Calculated properties

With r2SCAN, we obtain for the (0001) rhenium triboride surface (P-6m2) a work function of 6.01 eV.